At the HSE06 level, the (110) surface plane of monoclinic Sc6S5 (space group No. 12) (15.5 Å thin film) shows a density of electronic states g(E) within roughly 0.2 eV on either side of the Fermi level of 0.440 states/eV per atom.

According to PBEsol, the (11-20) surface of HfZr3Sb2P2 (space group P3m1) (7.6 Å film) has a WF of 4.07 eV.

According to PBEsol, Ti4RhAg (space group P4/mmm) has a formation energy from the elements of -0.34 eV per atom.

According to PBEsol, Mn_Fe in calcite-type FeBO3 (space group No. 167) (1 in every 8 substituted) has a ΔE_sub of -1.28 eV.